First-principles data

| Crystal | Space group | Case | Method | Remark | Hole mass (harmonic mean over directions) [m_e] |
|---|---|---|---|---|---|
| Sn2SiGeC4 | No. 156 | 1:1 superlattice | PBE | - | 0.395 |
| CdMgO2 | P-4m2 | - | mBJ | - | 1.312 |
| NaAgAu2O2 | No. 67 | 1:1 superlattice | PBEsol | doubtful | 0.660 |
| c-HfO2 | - | - | mBJ | - | 0.794 |
| K2PtSe2 | No. 71 | - | LDA | doubtful | 1.531 |
| Y2GaN3 | P-3m1 | - | PBE | - | 0.530 |
| Mg3Zn3SSe5 | No. 8 | 1:1 superlattice | GLLB-SC | - | 0.443 |
| YScIn2Al2N6 | No. 156 | 2:2 superlattice | PBEsol | doubtful: the cell may not be fully relaxed | 0.980 |